ordered MgAl1.5In0.5Te4 in Pm was studied in MGGAC, where its CBM effective mass equals 0.28 m0.
Within optPBE-vdW, the (10-10) facet of IrNpSn in P-62m (film thickness 12.6 Å) (remark: doubtful: it includes the strain energy of another functional's geometry) is found to have a surface energy per unit area of 1.36 J m-2.
Fe4RuZr5 in P4/mmm was studied in MS0, where its calculated band gap equals 0.00 eV.
Within PBEsol, Ta replacing Mo (site 2 of 3) in ordered W0.25Mo0.75S0.5Se1.5 in Pm (1/6 substitution) (remark: doubtful: it includes the strain energy of another functional's geometry) is found to have a ΔE_sub of -0.39 eV.